Computed values

We ran DFT (r2SCAN) on Ba2SiSb4 (I-42d, #122) (temperature: 300, carriers: electrons, doping: 19) and found that its thermoelectric power factor (PF) anisotropy ratio, best/worst axis, with electron doping optimised for the best axis (AMSET, T = 300 K) is 1.6, its maximum figure of merit zT under electron doping at 300 K using an assumed lattice thermal conductivity is 0.26, its electron deformation potential is 1.8 eV, its optical dielectric constant (AMSET input) is 13.7 and its DC dielectric constant specified in the AMSET settings is 22.2.
We ran DFT (r2SCAN) on LiAlC (F-43m) (temperature: 300, carriers: electrons, doping: 19) and found that its thermoelectric power factor (PF) anisotropy ratio, best/worst axis, with electron doping optimised for the best axis (AMSET, T = 300 K) is 1.0, its maximum figure of merit zT under electron doping at 300 K using an assumed lattice thermal conductivity is 0.63, its electron deformation potential is 2.8 eV, its optical dielectric constant (AMSET input) is 6.7 and its DC dielectric constant specified in the AMSET settings is 11.9.
We ran DFT (r2SCAN) on PdO2 (Fd-3m, #227) (temperature: 300, carriers: electrons, doping: 19) and found that its thermoelectric power factor (PF) anisotropy ratio, best/worst axis, with electron doping optimised for the best axis (AMSET, T = 300 K) is 1.0, its maximum figure of merit zT under electron doping at 300 K using an assumed lattice thermal conductivity is 0.95, its electron deformation potential is 2.6 eV, its optical dielectric constant (AMSET input) is 7.9, its DC dielectric constant specified in the AMSET settings is 11.4 and its effective polar-optical-phonon (POP) energy is 72 meV.
We ran DFT (r2SCAN) on Lu4C3 (I-43d, #220) (temperature: 300, carriers: electrons, doping: 19) and found that its thermoelectric power factor (PF) anisotropy ratio, best/worst axis, with electron doping optimised for the best axis (AMSET, T = 300 K) is 1.0, its maximum figure of merit zT under electron doping at 300 K using an assumed lattice thermal conductivity is 0.44, its electron deformation potential is 3.4 eV, its optical dielectric constant (AMSET input) is 14.0 and its DC dielectric constant specified in the AMSET settings is 64.1.